* trigonal Mg2CdZn3Se6 in P3m1, (11-20) plane strained biaxially by -1%: DFT (PBEsol) V/N 24.3 Å³ per atom
* MgCu5O6 in Cm: DFT (PBE) V/N 11.7 Å³ per atom